Calculated properties

Compound & Case & Theory & Remark & Result \\
\hline
reaction Cu(Me-amd)* → Cu(CH3NC(CH3)NCH2)* + H* on Cu(111) & Me-amd: N,N'-dimethylacetamidinate & r2SCAN+rVV10//rev-vdW-DF2 & this method puts whole depositions too far uphill & reaction energy (each species adsorbed separately) 0.45 eV \\
dissociation of adsorbed HCOOH into adsorbed HCOO and H on Ru(0001) at an EtCp precoverage of 1.9 nm⁻² & 1.59 nm² cell & RPBE//rev-vdW-DF2 & not checked against measurements & reaction energy (each species adsorbed separately) -0.98 eV \\
SiH3Br* decomposition to SiH2Br* + H* on the Si termination of C49-TiSi2(021) in the a < c < b cell setting & - & RPBE//rev-vdW-DF2 & not checked against measurements & reaction energy (each species adsorbed separately) -0.99 eV \\
bare Mo(110) & reaction [C5H7O2]* + Mo(PhEt)2 → [C5H7O2]Mo(PhEt)* + PhEt (Mo(PhEt)2 = bis(ethylbenzene)molybdenum) at a full inhibitor layer of acetylacetone (enol) (bound by Hacac → C5H7O2* + ½ H2; 3.3 per nm²), less one molecule per cell,, 1.54 nm² cell & optB88-vdW//r2SCAN+rVV10 & not checked against measurements; a spectator ligand has slipped on or left its metal & reaction energy (from the separated reactants to the adsorbed products) -0.81 eV \\
H transfer to the surface, AlH2(N(CH3)3)* → AlH(N(CH3)3)* + H*, on Al/Ni-terminated NiAl(110) & - & rev-vdW-DF2 & this method puts whole depositions too far uphill & reaction energy (each species adsorbed separately) -0.03 eV \\
loss of one H atom from adsorbed CCHCHCHC(C)O to the Ir(211) surface, leaving CCHCHCC(C)O* and H* & - & optB88-vdW//rev-vdW-DF2 & not checked against measurements & reaction energy (each species adsorbed separately) -0.07 eV \\
the reaction CH2C(CH2)N* → CH2C(CH)N* + H* on Al-terminated θ-CuAl2(001) & - & optB88-vdW//rev-vdW-DF2 & not checked against measurements; the surface itself rearranges & reaction energy (each species adsorbed separately) 1.02 eV \\
Si0.5Ge0.5(100)-(2×1), with one F on each dimer atom & etch step (*Ge)SiF3 + F2(g) → *GeF + SiF4(g) (F2 breaking the last Si-Ge back bond; once the site has reacted with 2 F2), at a site where one Si atom starts bonded to F at 1.56, F at 1.59, F at 1.59, Ge at 2.36 Å, 1.22 nm² cell & r2SCAN+rVV10 & not checked against measurements; one random arrangement of the alloy & reaction energy (from the separated reactants to the separated products) -6.85 eV \\
reaction of adsorbed Co(CH2CHCH2) with adsorbed O to give adsorbed Co and adsorbed CH2CHCH2O on the (0001) surface of cobalt & - & optB88-vdW//rev-vdW-DF2 & this method puts whole depositions too far uphill & reaction energy (each species adsorbed separately) 0.62 eV \\
amorphous Si3N4 with 4.3 NH2 and 4.3 NH per nm² & reaction N-H* + Ru(EtCp)2 → N-Ru(EtCp)* + EtCpH (Ru(EtCp)2 = bis(ethylcyclopentadienyl)ruthenium) at a full inhibitor layer of butyltrihydroxysilane (bound by Si(nBu)(OH)3 + NH2* → SiC4H11O3* + NH3; 3.4 per nm²), less one molecule per cell,, 1.16 nm² cell & r2SCAN+rVV10 & not checked against measurements; its edge-sharing tetrahedra may be unusually reactive; one patch of a glass that a learned potential made; the reference layer relaxed to a lower form; the separated products may be too high; the slab has a lower form & reaction energy (from the separated reactants to the separated products) 2.35 eV \\
surface reaction CH3C_ads → CH3_ads + C_ads at the Al/Rh-terminated (110) surface of RhAl & - & rev-vdW-DF2 & not checked against measurements & reaction energy (each species adsorbed separately) 1.19 eV \\
otherwise hydrogen-covered, 2×1-reconstructed (001) surface of silicon & reaction F* + H* → HF(g) (recombinative desorption) at the two atoms of one dimer (Si-F and Si-H), 2.36 nm² cell & RPBE//r2SCAN+rVV10 & not checked against measurements & reaction energy (to the separated products) 2.72 eV; reaction energy (to the adsorbed products, before desorption) 2.59 eV; desorption energy of the gaseous product 0.12 eV \\
the reaction CHNH* → CH* + NH* on Si-terminated TaSi2(10-12) & - & rev-vdW-DF2 & not checked against measurements; the surface itself rearranges & reaction energy (each species adsorbed separately) -1.24 eV \\
hydroxylated bixbyite Y2O3(111) with 3.1 bridging OH/nm² & reaction OH* + MeSO3H → O3SMe* + H2O (surface group's replacement), 1.94 nm² cell & ωB97M-V//r2SCAN+rVV10 & not checked against measurements & reaction energy (from the separated reactants to the separated products, at the best site found) -2.01 eV \\
dissociation of SiHCl3* into SiHCl2* and Cl* on the Si-terminated TiSi(210) surface (lattice parameters b < c < a) & - & rev-vdW-DF2 & not checked against measurements & reaction energy (each species adsorbed separately) -0.63 eV \\
the reaction CH3N* → CH3* + N* on Si-terminated tetragonal MoSi2(112) & - & RPBE//rev-vdW-DF2 & not checked against measurements; the surface itself rearranges & reaction energy (each species adsorbed separately) -0.86 eV \\
*Al(CH3)2F → *Al(CH3)2 + *F on Al3Ta(110) (Al-terminated) & - & RPBE//rev-vdW-DF2 & this method puts whole depositions too far uphill & reaction energy (each species adsorbed separately) 0.57 eV \\
AlH2(CH3)* → AlH2* + CH3* step on the Al-terminated (110) facet of γ-TiAl & - & RPBE//rev-vdW-DF2 & this method puts whole depositions too far uphill & reaction energy (each species adsorbed separately) 0.45 eV \\
a-MoO3 surface (4.1 OH nm⁻²) representing the native oxide of molybdenum & reaction O-H* + hexyne → O-(hexyne·H)* (hexyne = 3-hexyne), 1.46 nm² cell & HSE06-D3(BJ)//r2SCAN+rVV10 & not checked against measurements; a structure isn't fully relaxed; one patch of a glass that a learned potential made & reaction energy (from the separated reactants to the adsorbed products, with the surface annealed) -1.75 eV \\
surface step SiFI3(ads) → SiI3(ads) + F(ads) on CsCl-structured RuSi(110) with mixed Ru/Si termination & - & RPBE//rev-vdW-DF2 & not checked against measurements & reaction energy (each species adsorbed separately) -0.94 eV \\
reaction of adsorbed Al(CH3)3F with adsorbed RhF5 to form adsorbed Al(CH3)2F and Rh(CH3)F5 on Rh(111) & - & RPBE//rev-vdW-DF2 & this method puts whole depositions too far uphill; a bond is so stretched that an adsorbate may be little more than its pieces; a pose with a barely broken bond is lower & reaction energy (each species adsorbed separately) -0.97 eV \\
CH2CHCH2(ads) → CH2CH(ads) + CH2(ads) on δ-Ni2Si(100) with Ni termination, axes b < a < c & - & r2SCAN+rVV10//rev-vdW-DF2 & not checked against measurements & reaction energy (each species adsorbed separately) 0.72 eV \\
bare W(110) & reaction Ru(tmm)(CO)3 → C7H5O3Ru* + H* (by C-H scission; Ru(tmm)(CO)3 = tricarbonyl(trimethylenemethane)ruthenium) at a full inhibitor layer of butanethiol (bound by BuSH → C4H9* + S* + ½ H2; 2.7 per nm²), less one molecule per cell,, 1.48 nm² cell & r2SCAN+rVV10 & not checked against measurements; no path to this product was searched; other bonds change too; the inhibitors move aside, over an unknown barrier & reaction energy (from the separated reactants to the adsorbed products) -4.20 eV \\
surface reaction Ni(CH2CHCH2)2_ads → Ni(CH2CHCH2)_ads + CH2CHCH2_ads at the Ni/Si-terminated (111) surface of NiSi & - & r2SCAN+rVV10//rev-vdW-DF2 & this method puts whole depositions too far uphill & reaction energy (each species adsorbed separately) -1.85 eV \\